perovskite EuNiO3 (Pnma, no. 62), Eu-151 Moessbauer spectrometry / r²SCAN / isomer shift against EuF3 (Eu) -0.2 mm/s
MnPt5Zn4 (P4/mmm) / r²SCAN / field gradient Vzz (Mn) -2.32 ×10²¹ V/m² / field gradient's asymmetry (Mn) 0.00 / quadrupole coupling size (Mn) 18.5 MHz / highest NQR line (Mn) 5.56 MHz
monoclinic Ca2Rh3Si5 (C2/c, no. 15) / r²SCAN / shear modulus 66.8 GPa / Young's modulus 172 GPa / Poisson ratio 0.29 / density 5.35 g/cm³ / hydrostatic bulk modulus 135 GPa / universal anisotropy index 0.35
rhombohedral K2TlSbCl6 (R3, no. 146) / HSE / calculated band gap 3.39 eV
RaBe2Si2O7 (Pmn21) / r²SCAN / mean Bader charge (Ra) 1.71 e / mean Bader charge (Be) 1.76 e / mean Bader charge (Si) 3.32 e / mean Bader charge (O) -1.70 e
orthorhombic Au3In2Sn (Immm, no. 71) / r²SCAN / volume 22.9 Å³/atom
orthorhombic MgNi2O3 (Immm, no. 71) / r2SCAN+U / distance to the next valence band of its spin 0.00 eV
TiCu5 (Cmmm) / r²SCAN / resistivity times mean free path along worst axis 19.0 ×10⁻¹⁶ Ω m²
monoclinic Ag2CuCoF6 (P21/c, no. 14) / HSE / sizes of the largest moments within atomic spheres (Co) 2.63 μB / sizes of the largest moments within atomic spheres (Cu) 0.82 μB
triclinic Mg7NiSi4O16 (P-1, no. 2) / r2SCAN+U shifted to the HSE06 gap / refractive index at long wavelengths 1.65 / electronic permittivity 2.72 / refractive index at 589 nm 1.66 / birefringence at long wavelengths 0.034 / birefringence at 589 nm 0.036 / Abbe number 71
Hf2Ni2Ga (P4/mbm) / r²SCAN / volume 15.7 Å³/atom
orthorhombic HoCuS2 (Pnma, no. 62) / r²SCAN / mean Bader charge (Ho) 1.95 e / mean Bader charge (Cu) 0.49 e / mean Bader charge (S) -1.22 e
orthorhombic Y3SbP (Pnma, no. 62) / r2SCAN+rVV10 / states at Fermi level with spin-orbit coupling 0.55 per eV per atom
tetragonal HfZr2NbN (P4/mmm, no. 123) / r²SCAN / permittivity at 633 nm (ε1) -2.7 / permittivity at 633 nm (ε2) 21
monoclinic AgIrI4 (C2/m, no. 12) / r2SCAN+rVV10 / calculated band gap 0.49 eV
YNiZn11 (C2/m) / r²SCAN / mean Bader basin volume (Y) 15.7 Å³ / mean Bader basin volume (Ni) 13.7 Å³ / mean Bader basin volume (Zn) 14.7 Å³
cubic NbCoNiGa (F-43m, no. 216) / r²SCAN / magnetic moment 0.00 μB/atom
rhombohedral CdIn4As4Se (R3m, no. 160) / r2SCAN + SOC / valence spin splitting 0.00 meV / valence spin splitting coefficient α 0.10 eV Å / conduction spin splitting 2 meV / conduction spin splitting coefficient α 0.90 eV Å
Ti4WAu3 (P4/mmm) / r²SCAN / formation energy -0.33 eV/atom
Li4HgSb2 (R-3m) / r2SCAN + SOC / valence spin splitting 0.00 meV / valence spin splitting coefficient α 0.00 eV Å / conduction spin splitting 0.00 meV / conduction spin splitting coefficient α 0.00 eV Å
rhombohedral Bi2Sn3Te6 (R3m, no. 160) / r2SCAN+rVV10 / states at the Fermi level per eV per atom of its element (Bi 6s) 0.001 / states at the Fermi level per eV per atom of its element (Bi 6p) 0.25 / states at the Fermi level per eV per atom of its element (Sn 5s) 0.022 / states at the Fermi level per eV per atom of its element (Sn 5p) 0.040 / states at the Fermi level per eV per atom of its element (Te 5s) 0.011 / states at the Fermi level per eV per atom of its element (Te 5p) 0.058
orthorhombic AgSb2Te3 (Immm, no. 71) / r2SCAN+rVV10 / unscreened plasma energy of free electrons 5.88 eV / least unscreened plasma energy over polarisations 3.84 eV / lowest plasmon 6.35 eV / plasmonic quality −ε1/ε2 at 633 nm 0.69 / sunlight absorbed by an opaque piece 24 % / daylight through a 10 nm film 13 %
monoclinic Sc2Rh3Ir3B4 (P2/m, no. 10) / r²SCAN / formation energy -0.70 eV/atom
ErCrO4 (I41/a) / r2SCAN+U / elastic constant (C16) 30.8 GPa
triclinic MnVO(PO4) (P-1, no. 2) / r2SCAN+U / energy above hull 49 meV/atom / density 3.91 g/cm³
hcp Sn (P63/mmc) / r²SCAN / density 7.30 g/cm³ [expt.: Sn (β, I41/amd): density = 7298.4 kg/m³, or 7.2984 g/cm³ (288 K)]
tetragonal NdS2 (P4/nmm, no. 129) / r²SCAN / electrons per atom (filled shells, Nd 5d) 1.8 / electrons per atom (filled shells, S 3p) 4.5 / band centre from the Fermi level (filled shells, S 3p) -3.03 eV
NaInP2S6 (Fdd2) / r2SCAN+rVV10 / quadrupole coupling size (In) 20.6 MHz / highest NQR line (In) 3.33 MHz / field gradient Vzz (P) 0.62 ×10²¹ V/m² / field gradient's asymmetry (P) 0.95
orthorhombic C7H7NO4 (Pna21, no. 33) / r2SCAN + SOC / valence spin splitting 0.00 meV / conduction spin splitting 0.00 meV
Ni2AuAl (P4/mmm) / r²SCAN / interband ε2 (0.5 eV) 17 / interband ε2 (0.75 eV) 38 / interband ε2 (1 eV) 75 / interband ε2 (1.25 eV) 67 / interband ε2 (1.5 eV) 41 / interband ε2 (2 eV) 21
monoclinic Ta2S3 (P21/m, no. 11) / r²SCAN / states at Fermi level with spin-orbit coupling 0.43 per eV per atom / cohesive energy with spin-orbit coupling 5.91 eV/atom
monoclinic GaV3O8 (Cm, no. 8) / r2SCAN+U shifted to the HSE06 gap / refractive index at 589 nm (along b) 2.78 / refractive index at 589 nm (nearly perpendicular to the ab plane) 2.96 / refractive index at 589 nm (at 3° from a) 3.20